- rock-salt ScN in Fm-3m, (001) surface, 18.1 Å film: optB88-vdW (remark: doubtful: it includes the strain energy of another functional's geometry) specific surface energy 1.54 J/m²
- (010)-oriented HfSnO<sub>4</sub> surface in Cmmm, #65, 13.8-Å-thick slab: PET-OMat-S (machine-learned potential) specific surface energy 1.10 J/m²
- (110)-oriented Fe<sub>2</sub>PtNi surface in Pmmm, #47, 8.6-Å-thick slab: DFT (PBE) specific surface energy 1.87 J/m²
- (100)-oriented Cs<sub>3</sub>BrI<sub>2</sub> surface in Cmmm, #65, 9.4-Å-thick slab: PW91 (remark: doubtful: it includes the strain energy of another functional's geometry) specific surface energy 0.11 J/m²
- (010)-oriented Mg<sub>2</sub>CdZn<sub>2</sub>Te<sub>5</sub> surface in Imm2, #44, 6.7-Å-thick slab: DFT (PBEsol) specific surface energy 0.35 J/m²
- LiFeAs in P4/nmm, (100) surface, 5.7 Å film: r2SCAN meta-GGA (remark: doubtful: it includes the strain energy of another functional's geometry) specific surface energy 0.88 J/m²
- (010)-oriented Ta<sub>2</sub>O<sub>5</sub> surface in Cmmm, #65, 13.0-Å-thick slab: DFT (PBE) (remark: doubtful: it includes the strain energy of another functional's geometry) specific surface energy 0.58 J/m²
- hcp Zn in P63/mmc, (0001) surface, 16.2 Å film: revPBE (remark: doubtful: it includes the strain energy of another functional's geometry) specific surface energy 0.11 J/m² [experiment: surface energy 0.575 J/m² (hcp, single crystal, (0001) face, cleavage)]
- (001)-oriented SnGeO<sub>4</sub> surface in I4<sub>1</sub>/a, #88, 5.4-Å-thick slab: r2SCAN meta-GGA specific surface energy 0.82 J/m²
- (110)-oriented ZrTiGe<sub>2</sub>Si<sub>2</sub> surface in F222, #22, 8.8-Å-thick slab: PET-OMat-S (machine-learned potential) specific surface energy 1.68 J/m²
- (10-10)-oriented 3R-CuRhO<sub>2</sub> surface, 4.5-Å-thick slab: PW91 specific surface energy 1.12 J/m²
- (001)-oriented ZrTiO<sub>4</sub> surface in P2<sub>1</sub>, #4, 5.1-Å-thick slab: DFT (PBEsol) specific surface energy 2.29 J/m²
- (110)-oriented CuSe surface in F-43m, #216, 9.6-Å-thick slab: r2SCAN meta-GGA specific surface energy 0.48 J/m²
- (001)-oriented MgMnGe surface in P4/nmm, #129, 19.3-Å-thick slab: DFT (PBEsol) specific surface energy 0.91 J/m²
- (010)-oriented MnP-type NiGe surface, 5.1-Å-thick slab: DFT-LDA specific surface energy 1.81 J/m²
- (100)-oriented W<sub>3</sub>Ge<sub>2</sub>Si<sub>4</sub> surface in Fmm2, #42, 4.6-Å-thick slab: SevenNet-0 (machine-learned potential) specific surface energy 1.05 J/m²
- (001)-oriented B20 OsSi surface, 9.6-Å-thick slab: DFT (PBE) specific surface energy 2.66 J/m²
- SnGeN2 in Ima2, (010) surface, 3.8 Å film: MACE-MPA-0 (machine-learned potential) specific surface energy 0.78 J/m²
- (001)-oriented beta-TaNO surface, 10.1-Å-thick slab: BLYP (remark: doubtful: it includes the strain energy of another functional's geometry) specific surface energy 1.10 J/m²
- (010)-oriented PbSiGe<sub>2</sub> surface in Cm, #8, 10.5-Å-thick slab: DFT-LDA (remark: doubtful: it includes the strain energy of another functional's geometry) specific surface energy 0.93 J/m²
- (110)-oriented TiMnGa<sub>2</sub> surface in Pmmm, #47, 8.8-Å-thick slab: DFT (PBEsol) specific surface energy 1.46 J/m²
- high-temperature clinoenstatite (MgSiO<sub>3</sub>), (001)-oriented surface, 9.9-Å-thick slab: PBEsol+D3(BJ) (remark: doubtful: it includes the strain energy of another functional's geometry) specific surface energy 1.50 J/m²
- (100)-oriented RhNiAs surface in P4/nmm, #129, 5.3-Å-thick slab: DFT-LDA (remark: doubtful: it includes the strain energy of another functional's geometry) specific surface energy 2.08 J/m²
- (100)-oriented YNi<sub>2</sub>P<sub>2</sub> surface in I4/mmm, #139, 3.8-Å-thick slab: DFT (PBEsol) specific surface energy 1.74 J/m²